an additional Br atom in a-TiSi (in one cell, at the most stable site, with nearby atoms Ti 2.53, Ti 2.56, Ti 2.56, Ti 2.62, Ti 2.70, Ti 2.71, Ti 3.23 Å away, without zero-point energy) was studied in PBEsol on rescaled r²SCAN geometries (remark: not checked against measurements; a site's energy may be too low, if the glass itself settled; a most stable site has a host atom moved to another place, and a lower one may have been missed; a learned potential made the glass), where its incorporation energy per atom at the most stable site (Br2 gas reference) equals -0.11 eV.